Calculated properties

a Si vacancy near the interface of SiO2 on 4H-SiC(1-100) (5.6 Å into the 4H-SiC from interface 2, at a site bonded to 4 C) was studied in HISS (remark: one site in one model; the same calculation in HSE06 missed its lab check), where its transition level above valence band of 4H-SiC (-1/-2) equals 2.93 eV and its transition level above valence band of 4H-SiC (-2/-3) equals 3.29 eV.